Relaxed structures from a DFT study of Ru(dmbd)(CO)3 adsorbed on Ru(10-15) precovered with 5.9 NH per nm²

They can include metastable forms and reference structures, such as a clean host or a free molecule. Learned potentials proposed many of the starting structures, and made any amorphous part.

A slab (C9H20N10O3Ru101), relaxed in rev-vdW-DF2 with the first 50 atoms held:
143
Lattice="14.2115 0 0 -6.4626 11.9131 0 0 0 30" pbc="T T F"
Ru 7.378 0.919 6
Ru 6.086 3.301 6
Ru 4.793 5.684 6
Ru 3.501 8.067 6
Ru 2.208 10.449 6
Ru 0.273 0.148 6.134
Ru -1.02 2.53 6.134
Ru -2.312 4.913 6.134
Ru -3.605 7.296 6.134
Ru -4.897 9.678 6.134
Ru 4.793 1.058 6.803
Ru 3.501 3.441 6.803
Ru 2.208 5.824 6.803
Ru 0.916 8.206 6.803
Ru -0.377 10.589 6.803
Ru 11.899 0.287 6.937
Ru 10.607 2.67 6.937
Ru 9.314 5.053 6.937
Ru 8.022 7.435 6.937
Ru 6.729 9.818 6.937
Ru 2.208 1.198 7.607
Ru 0.916 3.581 7.607
Ru -0.377 5.963 7.607
Ru -1.669 8.346 7.607
Ru -2.962 10.729 7.607
Ru 9.314 0.427 7.741
Ru 8.022 2.81 7.741
Ru 6.729 5.192 7.741
Ru 5.437 7.575 7.741
Ru 4.144 9.957 7.741
Ru -0.377 1.338 8.411
Ru -1.669 3.72 8.411
Ru -2.962 6.103 8.411
Ru -4.254 8.485 8.411
Ru -5.547 10.868 8.411
Ru 6.729 0.567 8.544
Ru 5.437 2.949 8.544
Ru 4.144 5.332 8.544
Ru 2.852 7.714 8.544
Ru 1.559 10.097 8.544
Ru 11.25 1.477 9.214
Ru 9.957 3.86 9.214
Ru 8.665 6.242 9.214
Ru 7.372 8.625 9.214
Ru 6.08 11.008 9.214
Ru 4.144 0.706 9.348
Ru 2.852 3.089 9.348
Ru 1.559 5.471 9.348
Ru 0.267 7.854 9.348
Ru -1.026 10.237 9.348
Ru 8.663 1.617 10.02
Ru 7.374 3.993 10.016
Ru 6.094 6.397 10.019
Ru 4.793 8.766 10.016
Ru 3.513 11.149 10.041
Ru 1.567 0.831 10.139
Ru 0.269 3.242 10.135
Ru -1.032 5.604 10.139
Ru -2.296 7.988 10.124
Ru -3.618 10.388 10.133
Ru 6.082 1.757 10.773
Ru 4.771 4.121 10.799
Ru 3.488 6.524 10.759
Ru 2.208 8.896 10.793
Ru 0.899 11.293 10.787
Ru 13.162 0.967 10.949
Ru 11.895 3.368 10.933
Ru 10.608 5.754 10.934
Ru 9.284 8.122 10.943
Ru 8.028 10.519 10.936
Ru 3.454 1.88 11.56
Ru 2.168 4.231 11.592
Ru 0.852 6.631 11.591
Ru -0.43 9.043 11.617
Ru -1.725 11.392 11.584
Ru 10.602 1.071 11.835
Ru 7.999 5.92 11.845
Ru 6.749 8.245 11.827
Ru 5.408 10.676 11.836
Ru 9.348 3.529 11.877
Ru -2.953 9.182 12.307
Ru 0.913 2.042 12.357
Ru -0.279 4.439 12.378
Ru -1.596 6.881 12.368
Ru -4.144 11.617 12.354
Ru 6.624 3.582 12.545
Ru 5.322 5.943 12.518
Ru 2.676 10.744 12.542
Ru 7.852 1.183 12.573
Ru 4.016 8.294 12.647
N 9.507 2.029 13.212
Ru 12.594 2.175 13.184
N 8.226 4.488 13.239
Ru 11.421 4.649 13.223
Ru 2.744 6.174 13.206
Ru 9.994 7.018 13.201
N 5.651 9.216 13.193
Ru 8.776 9.324 13.217
Ru 7.41 11.769 13.204
Ru 5.379 1.388 13.277
Ru 0.248 10.913 13.328
N 11.887 0.269 13.425
Ru 4.125 3.779 13.403
N 7.998 7.436 13.427
Ru 1.6 8.56 13.361
N -5.119 11.118 14.035
N -1.147 3.856 14.103
N -2.549 6.459 14.095
H 9.805 2.174 14.186
H 8.494 4.676 14.215
H 5.988 9.378 14.152
H 7.479 7.143 14.266
H 4.889 11.895 14.255
C 2.809 2.687 14.434
C 5.127 5.261 14.418
N 3.12 7.719 14.395
N 1.853 10.311 14.353
O 1.623 2.38 14.464
H -4.698 11.389 14.932
C 5.285 0.457 15.008
H -0.671 4.023 14.998
H -2.15 6.731 15
H 2.09 10.455 15.341
O -0.843 11.23 15.329
H 3.454 7.856 15.356
O 5.548 5.638 15.477
Ru 4.385 2.158 15.579
H -3.311 11.763 16.671
H 3.705 4.661 16.849
C 3.176 0.927 16.866
H 2.188 1.384 16.963
C 3.486 3.606 17.015
H 2.427 3.352 17.088
C 4.308 1.396 17.626
C 4.482 2.824 17.665
H 5.855 4.466 17.801
H -1.249 11.365 17.81
H 6.625 2.876 18.047
H 6.312 0.785 18.23
C 5.717 3.466 18.233
C 5.269 0.442 18.279
H 5.007 0.33 19.345
H 5.612 3.576 19.326

A slab (C9H20N10O3Ru101), relaxed in rev-vdW-DF2 with the first 50 atoms held:
143
Lattice="14.2115 0 0 -6.4626 11.9131 0 0 0 30" pbc="T T F"
Ru 7.378 0.919 6
Ru 6.086 3.301 6
Ru 4.793 5.684 6
Ru 3.501 8.067 6
Ru 2.208 10.449 6
Ru 0.273 0.148 6.134
Ru -1.02 2.53 6.134
Ru -2.312 4.913 6.134
Ru -3.605 7.296 6.134
Ru -4.897 9.678 6.134
Ru 4.793 1.058 6.803
Ru 3.501 3.441 6.803
Ru 2.208 5.824 6.803
Ru 0.916 8.206 6.803
Ru -0.377 10.589 6.803
Ru 11.899 0.287 6.937
Ru 10.607 2.67 6.937
Ru 9.314 5.053 6.937
Ru 8.022 7.435 6.937
Ru 6.729 9.818 6.937
Ru 2.208 1.198 7.607
Ru 0.916 3.581 7.607
Ru -0.377 5.963 7.607
Ru -1.669 8.346 7.607
Ru -2.962 10.729 7.607
Ru 9.314 0.427 7.741
Ru 8.022 2.81 7.741
Ru 6.729 5.192 7.741
Ru 5.437 7.575 7.741
Ru 4.144 9.957 7.741
Ru -0.377 1.338 8.411
Ru -1.669 3.72 8.411
Ru -2.962 6.103 8.411
Ru -4.254 8.485 8.411
Ru -5.547 10.868 8.411
Ru 6.729 0.567 8.544
Ru 5.437 2.949 8.544
Ru 4.144 5.332 8.544
Ru 2.852 7.714 8.544
Ru 1.559 10.097 8.544
Ru 11.25 1.477 9.214
Ru 9.957 3.86 9.214
Ru 8.665 6.242 9.214
Ru 7.372 8.625 9.214
Ru 6.08 11.008 9.214
Ru 4.144 0.706 9.348
Ru 2.852 3.089 9.348
Ru 1.559 5.471 9.348
Ru 0.267 7.854 9.348
Ru -1.026 10.237 9.348
Ru 8.683 1.636 10.014
Ru 7.374 4.004 9.982
Ru 4.79 8.767 10.01
Ru 3.511 11.129 10.012
Ru 1.573 0.837 10.14
Ru 0.272 3.236 10.12
Ru -1.026 5.615 10.129
Ru 6.111 6.394 10.055
Ru -2.303 7.983 10.122
Ru -3.629 10.387 10.132
Ru 6.082 1.76 10.775
Ru 4.778 4.123 10.819
Ru 3.477 6.521 10.82
Ru 2.201 8.907 10.789
Ru 0.893 11.284 10.766
Ru 13.167 0.97 10.938
Ru 11.862 3.352 10.932
Ru 10.612 5.769 10.919
Ru 9.285 8.124 10.941
Ru 8.024 10.526 10.934
Ru 3.465 1.88 11.589
Ru 2.148 4.258 11.61
Ru 0.865 6.624 11.592
Ru -0.438 9.043 11.609
Ru -1.749 11.379 11.587
Ru 10.559 1.089 11.734
Ru 9.342 3.477 11.797
Ru 8.01 5.917 11.826
Ru 6.76 8.237 11.822
Ru 5.406 10.681 11.826
Ru 0.905 2.041 12.349
Ru -0.321 4.426 12.345
Ru -2.957 9.183 12.309
Ru -1.595 6.869 12.369
Ru -4.159 11.62 12.365
Ru 7.977 1.205 12.45
Ru 5.371 6.004 12.491
Ru 2.689 10.812 12.539
Ru 6.638 3.549 12.593
Ru 3.995 8.334 12.61
Ru 5.456 1.386 13.214
Ru 12.508 2.156 13.17
N 8.291 4.448 13.198
Ru 11.355 4.617 13.189
Ru 9.993 7.022 13.197
N 5.649 9.213 13.175
Ru 8.77 9.333 13.214
Ru 0.244 10.967 13.22
Ru 7.387 11.77 13.201
Ru 1.582 8.628 13.343
N 11.853 0.256 13.401
Ru 2.88 6.179 13.41
N 8.013 7.444 13.426
Ru 4.132 3.746 13.491
N -5.144 11.129 14.046
N -1.223 3.838 14.054
N -2.562 6.419 14.08
H 5.962 9.359 14.145
H 8.545 4.635 14.176
H 7.473 7.143 14.247
H 4.851 11.898 14.233
N 5.84 2.983 14.335
N 1.782 10.402 14.342
O 1.575 2.436 14.447
N 3.13 7.908 14.375
C 2.548 3.17 14.548
C 4.497 5.558 14.695
O 5.591 6.172 14.714
H 0.431 5.396 14.915
H -0.855 3.983 14.998
H -2.159 6.67 14.991
H -4.729 11.381 14.951
H 6.196 3.136 15.285
H 3.511 8.095 15.312
H 2.103 10.555 15.304
C 1.147 5.668 15.691
H 1.264 6.752 15.787
Ru 3.184 4.624 15.886
H 0.209 3.016 16.308
C 4.327 3.494 16.846
C 1.202 4.856 16.886
H 2.767 7.134 16.97
C 0.216 3.744 17.134
H -0.803 4.155 17.243
C 3.152 6.223 17.432
O 4.997 2.8 17.499
C 2.243 5.182 17.817
H 0.439 3.185 18.05
H 4.03 6.373 18.063
H 2.237 3.376 19.051
C 2.432 4.454 19.121
H 3.456 4.591 19.492
H 1.747 4.875 19.875

A slab (C9H20N10O3Ru101), relaxed in rev-vdW-DF2 with the first 50 atoms held:
143
Lattice="14.2115 0 0 -6.4626 11.9131 0 0 0 30" pbc="T T F"
Ru 7.378 0.919 6
Ru 6.086 3.301 6
Ru 4.793 5.684 6
Ru 3.501 8.067 6
Ru 2.208 10.449 6
Ru 0.273 0.148 6.134
Ru -1.02 2.53 6.134
Ru -2.312 4.913 6.134
Ru -3.605 7.296 6.134
Ru -4.897 9.678 6.134
Ru 4.793 1.058 6.803
Ru 3.501 3.441 6.803
Ru 2.208 5.824 6.803
Ru 0.916 8.206 6.803
Ru -0.377 10.589 6.803
Ru 11.899 0.287 6.937
Ru 10.607 2.67 6.937
Ru 9.314 5.053 6.937
Ru 8.022 7.435 6.937
Ru 6.729 9.818 6.937
Ru 2.208 1.198 7.607
Ru 0.916 3.581 7.607
Ru -0.377 5.963 7.607
Ru -1.669 8.346 7.607
Ru -2.962 10.729 7.607
Ru 9.314 0.427 7.741
Ru 8.022 2.81 7.741
Ru 6.729 5.192 7.741
Ru 5.437 7.575 7.741
Ru 4.144 9.957 7.741
Ru -0.377 1.338 8.411
Ru -1.669 3.72 8.411
Ru -2.962 6.103 8.411
Ru -4.254 8.485 8.411
Ru -5.547 10.868 8.411
Ru 6.729 0.567 8.544
Ru 5.437 2.949 8.544
Ru 4.144 5.332 8.544
Ru 2.852 7.714 8.544
Ru 1.559 10.097 8.544
Ru 11.25 1.477 9.214
Ru 9.957 3.86 9.214
Ru 8.665 6.242 9.214
Ru 7.372 8.625 9.214
Ru 6.08 11.008 9.214
Ru 4.144 0.706 9.348
Ru 2.852 3.089 9.348
Ru 1.559 5.471 9.348
Ru 0.267 7.854 9.348
Ru -1.026 10.237 9.348
Ru 8.682 1.631 10.036
Ru 7.366 3.997 9.996
Ru 6.09 6.388 9.996
Ru 4.791 8.768 10.008
Ru 3.509 11.131 10.02
Ru 1.561 0.839 10.136
Ru 0.271 3.239 10.137
Ru -1.028 5.602 10.136
Ru -2.297 7.992 10.123
Ru -3.618 10.381 10.124
Ru 6.08 1.762 10.777
Ru 4.78 4.124 10.799
Ru 3.493 6.524 10.761
Ru 2.209 8.907 10.796
Ru 0.892 11.288 10.788
Ru 13.165 0.969 10.94
Ru 11.867 3.346 10.938
Ru 10.61 5.761 10.936
Ru 9.299 8.127 10.934
Ru 8.016 10.523 10.94
Ru 3.457 1.875 11.562
Ru 2.162 4.234 11.599
Ru 0.851 6.629 11.6
Ru -0.429 9.049 11.622
Ru -1.725 11.395 11.592
Ru 10.551 1.081 11.754
Ru 9.357 3.471 11.801
Ru 5.4 10.671 11.83
Ru 8.043 5.909 11.892
Ru 6.772 8.258 11.861
Ru -4.17 11.631 12.346
Ru 0.898 2.038 12.358
Ru -0.295 4.43 12.375
Ru -1.595 6.847 12.36
Ru -2.911 9.21 12.37
Ru 7.934 1.222 12.477
Ru 6.655 3.571 12.548
Ru 5.337 5.947 12.517
Ru 2.68 10.803 12.536
Ru 4.029 8.299 12.639
Ru 12.516 2.158 13.171
N 8.31 4.38 13.235
Ru 11.365 4.584 13.207
Ru 2.751 6.185 13.205
N 5.648 9.229 13.207
Ru 7.369 11.766 13.187
Ru 5.41 1.388 13.269
Ru 10.028 7.041 13.295
Ru 8.789 9.361 13.274
Ru 0.256 10.923 13.314
N 11.838 0.266 13.403
Ru 4.136 3.78 13.391
N 7.907 7.375 13.376
Ru 1.616 8.583 13.358
N -5.17 11.209 14.037
N -1.183 3.826 14.076
N -2.513 6.33 14.082
H 8.574 4.538 14.217
N -3.719 8.802 14.177
H 5.965 9.405 14.171
H 4.846 11.904 14.239
H 7.438 7.123 14.258
N 1.867 10.349 14.342
C 2.815 2.683 14.422
C 5.154 5.236 14.41
N 3.135 7.732 14.388
O 1.626 2.389 14.458
H -4.727 11.479 14.924
C 5.271 0.414 14.978
H -0.737 3.983 14.988
H -2.113 6.57 14.997
H -3.327 9.023 15.101
H 3.477 7.869 15.347
H 2.123 10.498 15.324
O -0.922 11.172 15.301
O 5.586 5.621 15.462
Ru 4.39 2.132 15.554
H -3.337 11.754 16.65
C 3.168 0.918 16.845
H 3.757 4.643 16.835
H 2.187 1.389 16.949
C 3.522 3.591 17
H 2.46 3.354 17.079
C 4.311 1.366 17.599
C 4.51 2.792 17.64
H 5.91 4.411 17.774
H -1.273 11.322 17.774
H 6.658 2.809 17.998
C 5.26 0.396 18.247
H 6.307 0.723 18.198
C 5.761 3.41 18.199
H 4.997 0.283 19.312
H 5.67 3.512 19.295

A slab (C9H20N10O3Ru101), relaxed in rev-vdW-DF2 with the first 50 atoms held:
143
Lattice="14.2115 0 0 -6.4626 11.9131 0 0 0 30" pbc="T T F"
Ru 7.378 0.919 6
Ru 6.086 3.301 6
Ru 4.793 5.684 6
Ru 3.501 8.067 6
Ru 2.208 10.449 6
Ru 0.273 0.148 6.134
Ru -1.02 2.53 6.134
Ru -2.312 4.913 6.134
Ru -3.605 7.296 6.134
Ru -4.897 9.678 6.134
Ru 4.793 1.058 6.803
Ru 3.501 3.441 6.803
Ru 2.208 5.824 6.803
Ru 0.916 8.206 6.803
Ru -0.377 10.589 6.803
Ru 11.899 0.287 6.937
Ru 10.607 2.67 6.937
Ru 9.314 5.053 6.937
Ru 8.022 7.435 6.937
Ru 6.729 9.818 6.937
Ru 2.208 1.198 7.607
Ru 0.916 3.581 7.607
Ru -0.377 5.963 7.607
Ru -1.669 8.346 7.607
Ru -2.962 10.729 7.607
Ru 9.314 0.427 7.741
Ru 8.022 2.81 7.741
Ru 6.729 5.192 7.741
Ru 5.437 7.575 7.741
Ru 4.144 9.957 7.741
Ru -0.377 1.338 8.411
Ru -1.669 3.72 8.411
Ru -2.962 6.103 8.411
Ru -4.254 8.485 8.411
Ru -5.547 10.868 8.411
Ru 6.729 0.567 8.544
Ru 5.437 2.949 8.544
Ru 4.144 5.332 8.544
Ru 2.852 7.714 8.544
Ru 1.559 10.097 8.544
Ru 11.25 1.477 9.214
Ru 9.957 3.86 9.214
Ru 8.665 6.242 9.214
Ru 7.372 8.625 9.214
Ru 6.08 11.008 9.214
Ru 4.144 0.706 9.348
Ru 2.852 3.089 9.348
Ru 1.559 5.471 9.348
Ru 0.267 7.854 9.348
Ru -1.026 10.237 9.348
Ru 8.686 1.631 10.031
Ru 7.367 3.994 10.001
Ru 6.097 6.391 10.021
Ru 4.791 8.769 10.013
Ru 3.512 11.129 10.024
Ru 1.563 0.836 10.14
Ru 0.27 3.242 10.132
Ru -2.288 7.975 10.129
Ru -3.615 10.387 10.122
Ru -1.042 5.602 10.152
Ru 6.082 1.762 10.774
Ru 4.782 4.122 10.805
Ru 3.488 6.525 10.774
Ru 2.203 8.905 10.801
Ru 0.895 11.284 10.796
Ru 13.171 0.969 10.943
Ru 11.871 3.354 10.928
Ru 10.6 5.761 10.925
Ru 9.28 8.117 10.934
Ru 8.022 10.518 10.937
Ru 3.459 1.87 11.568
Ru 2.164 4.234 11.598
Ru 0.893 6.594 11.572
Ru -1.726 11.398 11.603
Ru -0.424 9.072 11.652
Ru 10.551 1.077 11.756
Ru 9.374 3.472 11.799
Ru 8.003 5.91 11.842
Ru 6.756 8.24 11.824
Ru 5.412 10.679 11.828
Ru -2.994 9.192 12.302
Ru -4.163 11.611 12.348
Ru 0.901 2.043 12.357
Ru -0.291 4.432 12.378
Ru 7.943 1.233 12.473
Ru 5.333 5.946 12.525
Ru -1.561 6.892 12.475
Ru 2.7 10.784 12.541
Ru 6.644 3.565 12.555
Ru 4.019 8.313 12.625
Ru 12.519 2.167 13.17
N 8.302 4.404 13.198
Ru 11.384 4.613 13.199
Ru 2.777 6.183 13.233
Ru 9.99 7.012 13.185
N 5.653 9.218 13.189
Ru 8.765 9.317 13.219
Ru 7.388 11.772 13.203
Ru 5.415 1.392 13.273
Ru 0.305 11.028 13.324
N 11.85 0.268 13.403
Ru 4.128 3.782 13.395
N 7.993 7.419 13.434
Ru 1.566 8.563 13.411
N -0.477 8.244 13.562
N -5.142 11.118 14.034
N -1.182 3.838 14.083
N -2.612 6.377 14.133
H 8.564 4.585 14.176
H 5.976 9.388 14.152
H 4.856 11.908 14.239
H 7.472 7.133 14.275
H -1.016 8.742 14.291
C 2.803 2.681 14.42
C 5.04 5.284 14.435
N 3.134 7.771 14.381
N 1.881 10.373 14.357
O 1.614 2.388 14.455
H -4.718 11.39 14.928
C 5.246 0.403 14.982
H -0.73 3.999 14.991
H -2.225 6.595 15.059
H 3.494 7.914 15.332
H 2.144 10.532 15.336
O -0.947 11.16 15.301
O 5.445 5.694 15.489
Ru 4.375 2.121 15.554
H -3.349 11.734 16.64
C 3.15 0.898 16.839
H 3.719 4.625 16.841
H 2.168 1.366 16.936
C 3.49 3.57 17
H 2.429 3.326 17.073
C 4.289 1.349 17.598
C 4.481 2.776 17.642
H 5.87 4.403 17.785
H -1.296 11.306 17.783
H 6.626 2.804 18.012
C 5.241 0.384 18.247
H 6.288 0.71 18.191
C 5.725 3.401 18.209
H 4.982 0.279 19.315
H 5.628 3.502 19.304

A slab (C9H20N10O3Ru101), relaxed in rev-vdW-DF2 with the first 50 atoms held:
143
Lattice="14.2115 0 0 -6.4626 11.9131 0 0 0 30" pbc="T T F"
Ru 7.378 0.919 6
Ru 6.086 3.301 6
Ru 4.793 5.684 6
Ru 3.501 8.067 6
Ru 2.208 10.449 6
Ru 0.273 0.148 6.134
Ru -1.02 2.53 6.134
Ru -2.312 4.913 6.134
Ru -3.605 7.296 6.134
Ru -4.897 9.678 6.134
Ru 4.793 1.058 6.803
Ru 3.501 3.441 6.803
Ru 2.208 5.824 6.803
Ru 0.916 8.206 6.803
Ru -0.377 10.589 6.803
Ru 11.899 0.287 6.937
Ru 10.607 2.67 6.937
Ru 9.314 5.053 6.937
Ru 8.022 7.435 6.937
Ru 6.729 9.818 6.937
Ru 2.208 1.198 7.607
Ru 0.916 3.581 7.607
Ru -0.377 5.963 7.607
Ru -1.669 8.346 7.607
Ru -2.962 10.729 7.607
Ru 9.314 0.427 7.741
Ru 8.022 2.81 7.741
Ru 6.729 5.192 7.741
Ru 5.437 7.575 7.741
Ru 4.144 9.957 7.741
Ru -0.377 1.338 8.411
Ru -1.669 3.72 8.411
Ru -2.962 6.103 8.411
Ru -4.254 8.485 8.411
Ru -5.547 10.868 8.411
Ru 6.729 0.567 8.544
Ru 5.437 2.949 8.544
Ru 4.144 5.332 8.544
Ru 2.852 7.714 8.544
Ru 1.559 10.097 8.544
Ru 11.25 1.477 9.214
Ru 9.957 3.86 9.214
Ru 8.665 6.242 9.214
Ru 7.372 8.625 9.214
Ru 6.08 11.008 9.214
Ru 4.144 0.706 9.348
Ru 2.852 3.089 9.348
Ru 1.559 5.471 9.348
Ru 0.267 7.854 9.348
Ru -1.026 10.237 9.348
Ru 8.663 1.622 10.012
Ru 7.391 3.983 10.016
Ru 6.095 6.403 10.019
Ru 4.793 8.757 9.993
Ru 3.513 11.155 10.035
Ru 1.577 0.838 10.119
Ru 0.251 3.243 10.134
Ru -1.012 5.595 10.142
Ru -2.321 8.003 10.121
Ru -3.611 10.377 10.132
Ru 6.09 1.758 10.796
Ru 4.773 4.141 10.768
Ru 3.496 6.527 10.793
Ru 2.206 8.894 10.789
Ru 0.899 11.292 10.777
Ru 13.159 0.972 10.941
Ru 11.903 3.378 10.938
Ru 10.58 5.733 10.937
Ru 9.279 8.121 10.941
Ru 8.026 10.528 10.923
Ru 3.448 1.888 11.614
Ru 2.135 4.239 11.598
Ru 0.876 6.653 11.605
Ru -0.445 8.994 11.606
Ru -1.721 11.394 11.597
Ru 7.976 5.856 11.749
Ru 10.625 1.086 11.83
Ru 9.287 3.532 11.836
Ru 6.77 8.238 11.799
Ru 5.416 10.675 11.824
Ru 0.922 2.035 12.309
Ru -1.682 6.809 12.313
Ru -0.28 4.479 12.38
Ru -2.879 9.193 12.376
Ru -4.184 11.635 12.365
Ru 6.567 3.66 12.545
Ru 5.39 5.973 12.462
Ru 2.729 10.732 12.48
Ru 7.893 1.152 12.651
Ru 4.01 8.334 12.653
N 9.531 2.071 13.197
Ru 12.644 2.174 13.213
Ru 4.124 3.8 13.223
Ru 11.275 4.644 13.212
Ru 9.959 6.927 13.184
N 5.703 9.197 13.194
Ru 8.796 9.382 13.207
Ru 0.218 10.915 13.225
Ru 7.407 11.78 13.192
Ru 5.471 1.458 13.35
Ru 2.867 6.153 13.256
Ru 1.562 8.57 13.27
N 11.883 0.278 13.414
N 9.267 5.036 13.4
N -1.267 3.961 14.052
N -3.769 8.614 14.086
N -5.145 11.191 14.083
H 9.872 2.241 14.153
H 8.734 4.774 14.238
H 5.995 9.393 14.159
H 4.909 11.878 14.244
N 5.668 3.23 14.347
N 6.99 0.587 14.401
N 3.06 7.811 14.39
H -0.855 4.17 14.968
H -3.331 8.791 14.997
H -4.733 11.453 14.985
H 6.02 3.418 15.29
H 7.309 0.793 15.355
H 3.353 7.97 15.359
O 3.582 11.133 15.782
O 8.222 3.861 16.231
C 9.94 0.169 16.436
C 8.843 3.004 16.696
O 12.653 2.65 17.213
C 11.578 2.252 17.34
Ru 9.781 1.638 17.659
H 7.376 0.047 18.092
C 7.971 0.797 18.62
H 2.425 10.199 18.653
H 7.383 1.621 19.027
C 9.134 0.315 19.324
H 4.011 10.506 19.403
C 2.943 10.754 19.447
C 9.643 2.685 19.594
C 10.023 1.314 19.837
H 8.612 3.007 19.752
H 10.384 3.448 19.843
H 11.784 0.07 20.171
H 2.552 10.389 20.412
H 12.018 1.808 20.474
C 11.302 0.979 20.553
H 11.096 0.824 21.626

A slab (C9H20N10O3Ru101), relaxed in rev-vdW-DF2 with the first 50 atoms held:
143
Lattice="14.2115 0 0 -6.4626 11.9131 0 0 0 30" pbc="T T F"
Ru 7.378 0.919 6
Ru 6.086 3.302 6
Ru 4.793 5.684 6
Ru 3.501 8.067 6
Ru 2.208 10.449 6
Ru 0.273 0.148 6.134
Ru -1.02 2.53 6.134
Ru -2.312 4.913 6.134
Ru -3.605 7.296 6.134
Ru -4.897 9.678 6.134
Ru 4.793 1.058 6.804
Ru 3.501 3.441 6.804
Ru 2.208 5.824 6.804
Ru 0.916 8.206 6.804
Ru -0.377 10.589 6.804
Ru 11.899 0.288 6.937
Ru 10.607 2.67 6.937
Ru 9.314 5.053 6.937
Ru 8.022 7.435 6.937
Ru 6.729 9.818 6.937
Ru 2.208 1.198 7.607
Ru 0.916 3.581 7.607
Ru -0.377 5.963 7.607
Ru -1.669 8.346 7.607
Ru -2.962 10.728 7.607
Ru 9.314 0.427 7.741
Ru 8.022 2.81 7.741
Ru 6.729 5.192 7.741
Ru 5.437 7.575 7.741
Ru 4.144 9.958 7.741
Ru -0.377 1.338 8.41
Ru -1.669 3.72 8.41
Ru -2.962 6.103 8.41
Ru -4.254 8.485 8.41
Ru -5.547 10.868 8.41
Ru 6.729 0.567 8.544
Ru 5.437 2.949 8.544
Ru 4.144 5.332 8.544
Ru 2.852 7.714 8.544
Ru 1.559 10.097 8.544
Ru 11.25 1.477 9.214
Ru 9.957 3.86 9.214
Ru 8.665 6.242 9.214
Ru 7.372 8.625 9.214
Ru 6.08 11.008 9.214
Ru 4.144 0.706 9.348
Ru 2.852 3.089 9.348
Ru 1.559 5.471 9.348
Ru 0.267 7.854 9.348
Ru -1.026 10.237 9.348
Ru 8.681 1.637 10.02
Ru 7.378 3.993 9.993
Ru 6.099 6.39 10.034
Ru 4.787 8.77 10.011
Ru 3.513 11.132 10.015
Ru 1.573 0.83 10.142
Ru 0.264 3.238 10.122
Ru -1.026 5.611 10.133
Ru -2.3 7.986 10.12
Ru -3.626 10.391 10.134
Ru 6.08 1.762 10.791
Ru 4.79 4.13 10.788
Ru 3.484 6.525 10.775
Ru 2.211 8.907 10.796
Ru 0.896 11.288 10.769
Ru 13.166 0.967 10.934
Ru 11.865 3.357 10.94
Ru 10.61 5.764 10.925
Ru 9.281 8.118 10.943
Ru 8.026 10.525 10.938
Ru 3.461 1.887 11.605
Ru 2.14 4.228 11.607
Ru 0.864 6.63 11.598
Ru -0.429 9.035 11.616
Ru -1.741 11.384 11.599
Ru 10.563 1.09 11.747
Ru 9.356 3.473 11.793
Ru 8.001 5.909 11.831
Ru 6.749 8.233 11.828
Ru 5.409 10.681 11.832
Ru 0.903 2.043 12.313
Ru -2.958 9.181 12.309
Ru -0.294 4.427 12.38
Ru -1.602 6.868 12.367
Ru -4.158 11.627 12.378
Ru 7.974 1.21 12.462
Ru 5.314 5.967 12.479
Ru 2.693 10.809 12.543
Ru 4.014 8.299 12.642
Ru 6.594 3.569 12.651
Ru 12.543 2.164 13.177
N 8.292 4.424 13.193
Ru 11.381 4.614 13.208
Ru 2.804 6.152 13.224
Ru 9.987 7.017 13.198
N 5.653 9.216 13.185
Ru 8.766 9.322 13.214
Ru 0.25 10.946 13.224
Ru 7.396 11.794 13.209
Ru 5.446 1.387 13.251
Ru 4.152 3.808 13.274
N 11.85 0.273 13.402
N 7.993 7.429 13.427
Ru 1.598 8.612 13.354
N -1.185 3.844 14.091
N -2.564 6.423 14.083
H 5.971 9.376 14.148
N -5.146 11.112 14.051
H 11.315 0.01 14.241
H 8.586 4.604 14.16
H 7.472 7.141 14.266
N 5.651 3.036 14.389
N 3.117 7.737 14.395
N 1.803 10.389 14.352
H -0.746 4.007 15.005
H -2.149 6.681 14.985
H -4.726 11.341 14.958
H 3.456 7.939 15.342
H 2.147 10.576 15.301
O 8.857 2.015 15.362
H 5.953 3.18 15.358
C 9.586 1.405 16.014
O 5.223 9.751 16.237
C 4.841 10.792 16.576
C 12.298 1.449 17.119
O -0.936 2.06 17.068
Ru 10.642 0.499 17.353
H 2.109 10.421 17.889
C 2.439 11.391 18.27
H 8.094 0.204 18.373
C 9.95 1.882 18.923
H 8.864 1.969 18.87
H 10.463 2.838 19.055
H 3.824 9.246 19.066
C 3.535 11.374 19.206
C 10.559 0.734 19.55
C 4.076 10.076 19.739
H 5.163 10.088 19.883
H 12.267 1.824 20.27
H 12.452 0.059 20.398
C 11.735 0.886 20.474
H 3.611 9.859 20.716
H 11.382 0.929 21.519
